ZnAlPSe (space group R3m), Pd atom occupying an Al lattice site (Pd_Al) by r2SCAN, against HSE06's band edges => position of the defect's donor level below E_CBM 2.23 eV, E_A − E_V 1.23 eV, depth of the defect's deepest level from the nearer band edge 1.23 eV
Mg11Mn2O13(011) (space group Immm) by r²SCAN => ionization potential (IP) 3.41 eV